Calculated properties

We ran r2SCAN on HSE06 geometries on oxygen-site nitrogen in anatase titanium(IV) oxide (charge 0, spin 1/2, about C2v symmetry, nucleus: Ti with 5 O at 1.92 to 2.00 Å and 1 N at 1.98 Å, 1.98 Å from the atom with the most spin, mean of 2 alike) (remark: this charge is never the stable one) and found that its nuclear quadrupole coupling constant C_Q of ⁴⁷Ti is 14.7 MHz and its Voronoi spin population of the atom is -0.022 electrons.